formula & case & method & ²⁷Al quadrupolar coupling constant [MHz] & Voronoi spin population of the atom [electrons] \\
\hline
2H-aluminium nitride & $\mathrm{Os_{Al}}$ defect, charge 0, spin 1/2, about Cs symmetry, nucleus: Al with 4 N at 1.88 to 1.90 Å, 3.15 Å from the atom with the most spin, mean of 2 alike & PBEsol on HSE06 geometries & -1.87 & 0.009 \\